Computed values

Crystal; System; Functional; Remark; Thermodynamic energy threshold E_thr at 0 K [eV]
dissociative electron attachment to gas-phase MoHF5 yielding H⁻ and MoF5; -; B2GP-PLYP-D3(BJ)//ωB97X-D3(BJ); not checked against measurements; 0.58
the gas-phase dissociative ionization e⁻ + Si2H5(NiPr2) → SiH2(NiPr2) + SiH3⁺ + 2 e⁻; parent molecule: (diisopropylamino)disilane; CCSD(T)//ωB97X-D3(BJ); not checked against measurements; 11.23
dissociative electron attachment to gas-phase WClBr2 yielding Cl⁻ and WBr2; -; PBE0-D3(BJ)//ωB97X-D3(BJ); not checked against measurements; 0.90
dissociative ionization of gaseous SnCl(OH) by electron impact to give SnCl + OH⁺ + 2 e⁻; -; r²SCAN-D4//ωB97X-D3(BJ); not checked against measurements; 16.95
the gas-phase dissociative ionization e⁻ + Ga(C5Me5)Me → Ga(C5Me5) + CH3⁺ + 2 e⁻; -; ωB97M-V//ωB97X-D3(BJ); not checked against measurements; 10.08
the gas-phase ion-pair formation e⁻ + hfac → CF3C(O)CHCO⁻ + CF3⁺ + e⁻; parent molecule: the neutral radical of the hexafluoroacetylacetonato ligand; ωB97M-V//ωB97X-D3(BJ); not checked against measurements; 8.74
reaction NCO(g) + e⁻ → CN⁺(g) + O(g) + 2e⁻; parent molecule: the neutral radical of the isocyanato ligand; CCSD(T)//ωB97X-D3(BJ); not checked against measurements; 19.68
the gas-phase dissociative ionization e⁻ + CuCl(thf) → CuCl⁺ + THF + 2 e⁻; thf: tetrahydrofuran; r²SCAN-D4//ωB97X-D3(BJ); not checked against measurements; 11.43